| crystal | space group | case | functional | remark | result |
|---|---|---|---|---|---|
| In5FeY | P4/mmm, no. 123 | - | GGA-PBEsol | - | density of states within about 0.4 eV of the Fermi energy 0.472 states/eV per atom; Voigt–Reuss–Hill shear modulus 41.08 GPa; isotropic Young's modulus in the Voigt–Reuss–Hill (VRH) scheme 103.4 GPa; largest local magnetic moment (spin contribution) 1.809 μ_B; Voigt-Reuss-Hill Poisson ratio ν_VRH 0.259; polycrystalline longitudinal elastic wave velocity vl 4.019 km s⁻¹ |
| SnCoF6 | I4/m, no. 87 | no spin | GGA-PBEsol | - | density of states within about 0.4 eV of the Fermi energy 0.462 states/eV per atom; E − E(FM start) 784.1 meV per Co atom |
| Ga8CoLa2 | P4/mmm, no. 123 | +2% uniaxial strain along [100] | LDA | - | density of states within about 0.4 eV of the Fermi energy 0.441 states/eV per atom |
| Ni4Zr3Ge4 | Immm, no. 71 | +4.5% shear strain between [100] and [010] | GGA-PBEsol | - | density of states within about 0.4 eV of the Fermi energy 0.442 states/eV per atom; strain energy 11.03 meV per atom; shearing stress (τ) 5.326 GPa |
| IrMg3O6 | R-3, no. 148 | -1% biaxial strain in the (0001) plane | r²SCAN | - | density of states within about 0.4 eV of the Fermi energy 0.621 states/eV per atom; strain energy 1.794 meV per atom; avg. in-plane stress (+ = tension) -2.480 GPa |
| Pt3PdSi4 | Cm, no. 8 | - | GGA-PBEsol | - | density of states within about 0.4 eV of the Fermi energy 0.246 states/eV per atom; energy relative to the Pm ordering 1.323 meV per atom |
| Sn7Nb10 | P-31m, no. 162 | on the lattice of Nb10Pb7 | GGA-PBEsol | - | density of states within about 0.4 eV of the Fermi energy 0.653 states/eV per atom; Voigt–Reuss–Hill shear modulus 47.97 GPa; isotropic Young's modulus in the Voigt–Reuss–Hill (VRH) scheme 122.7 GPa; C11 185.1 GPa; C12 86.66 GPa; C13 61.53 GPa |
| CrGeAl2 | I4/mmm, no. 139 | at 10 GPa | GGA-PBEsol | - | density of states within about 0.4 eV of the Fermi energy 0.593 states/eV per atom; largest local magnetic moment (spin contribution) 1.675 μ_B; MAE (positive for easy axis) 0.012 meV per atom; K_MCA (> 0 for an easy axis) 0.144 MJ/m³; M_orb for the most magnetic atomic species -0.017 μ_B |
| HfTi2Zn2Al2 | C2/m | +2.25% biaxial strain in the (001) plane, other dimensions held | r2SCAN+SOC | doubtful: the average over energy may be far from the value at the Fermi level itself, and can even change the other way | density of states within about 0.4 eV of the Fermi energy 0.714 states/eV per atom |
| Pd2TiZrSi2 | P-4m2, no. 115 | P-4m2 order with 33% unlike pairs | r²SCAN | - | density of states within about 0.4 eV of the Fermi energy 0.701 states/eV per atom; energy per atom referenced to the P-4m2-ordered phase with 100% unlike pairs 567.2 meV per atom |
| Al8Pt3Pd | Pm-3m, no. 221 | - | GGA-PBEsol | doubtful | density of states within about 0.4 eV of the Fermi energy 0.343 states/eV per atom |
| MoSn3S4Se4 | Pm | - | vdW-DF-cx | - | density of states within about 0.4 eV of the Fermi energy 0.296 states/eV per atom |
| Hf4GaS8 | F-43m | - | TPSS | - | density of states within about 0.4 eV of the Fermi energy 0.397 states/eV per atom |
| Ta3Mg2O8 | C2/m, no. 12 | - | HSE | doubtful: a missing or small moment may come from starting with too little spin, or none | density of states within about 0.4 eV of the Fermi energy 0.117 states/eV per atom |
| GaCoRuMn | R3m, no. 160 | on the lattice of MnRuIrGa | HSE | - | density of states within about 0.4 eV of the Fermi energy 0.352 states/eV per atom; degree of spin polarisation around EF -0.45 %; largest local magnetic moment (spin contribution) 4.017 μ_B |
| RuTa15 | Pm-3m, no. 221 | at 2.5 GPa | GGA-PBEsol | - | density of states within about 0.4 eV of the Fermi energy 1.135 states/eV per atom |
| Ni3CoTi4Si4 | Pm, no. 6 | - | mBEEF | - | density of states within about 0.4 eV of the Fermi energy 0.604 states/eV per atom |
| Ni3Co6NbTi2 | R3m, no. 160 | +1% biaxial strain in the (11-20) plane | LDA | - | density of states within about 0.4 eV of the Fermi energy 1.206 states/eV per atom |
| Y5O7 | C2/m, no. 12 | +4.5% uniaxial strain along [010] | LDA | - | density of states within about 0.4 eV of the Fermi energy 0.173 states/eV per atom |
| GaHgIr2 | Pm-3m, no. 221 | - | r²SCAN | - | density of states within about 0.4 eV of the Fermi energy 0.377 states/eV per atom |
| Fe8PtPdCo2 | C2/m, no. 12 | - | HSE12s | - | density of states within about 0.4 eV of the Fermi energy 0.396 states/eV per atom; degree of spin polarisation around EF -40.49 %; largest local magnetic moment (spin contribution) 3.345 μ_B |
| Bi2SnIn9 | P4/mmm, no. 123 | - | r²SCAN | doubtful: the k-mesh, or the interpolation on it, may be too coarse | density of states within about 0.4 eV of the Fermi energy 0.482 states/eV per atom |
| In4Pt4Co4Zr3Hf | P-43m, no. 215 | spins tetrahedral | HSE | - | density of states within about 0.4 eV of the Fermi energy 0.170 states/eV per atom; largest local magnetic moment (spin contribution) 1.901 μ_B |
| Mg5MnZrHf5 | Imm2, no. 44 | - | GGA-PBEsol | - | density of states within about 0.4 eV of the Fermi energy 0.706 states/eV per atom |
| LiFe2B2 | I4/mmm | on the lattice of MgFe2B2 | r²SCAN | - | density of states within about 0.4 eV of the Fermi energy 0.416 states/eV per atom; largest local magnetic moment (spin contribution) 2.108 μ_B; M_orb for the most magnetic atomic species 0.041 μ_B |
| In2AgCuBa4O8 | I4/mmm, no. 139 | - | GGA-PBEsol | - | density of states within about 0.4 eV of the Fermi energy 0.339 states/eV per atom |
| Ni7ZnAg2Ca2 | Pm, no. 6 | - | HSE | - | density of states within about 0.4 eV of the Fermi energy 0.560 states/eV per atom |
| La3Ni2C6 | I4/mmm | - | LDA | - | density of states within about 0.4 eV of the Fermi energy 0.728 states/eV per atom |
| Ti2VSi3C6 | P3m1, no. 156 | +2% uniaxial strain along [11-20] | optB88-vdW | - | density of states within about 0.4 eV of the Fermi energy 0.319 states/eV per atom |
| AgPtCa4 | C2/c, no. 15 | - | vdW-DF | - | density of states within about 0.4 eV of the Fermi energy 0.634 states/eV per atom |
| Pd7Pt3Fe2 | C2/m, no. 12 | +3.6% shear strain between [010] and [100] | HSE | - | density of states within about 0.4 eV of the Fermi energy 0.503 states/eV per atom; degree of spin polarisation around EF -47.87 %; largest local magnetic moment (spin contribution) 3.815 μ_B; strain energy 4.944 meV per atom; shearing stress (τ) 2.905 GPa |
| Sc6GeTe4S | C2/m, no. 12 | - | LDA | - | density of states within about 0.4 eV of the Fermi energy 0.587 states/eV per atom |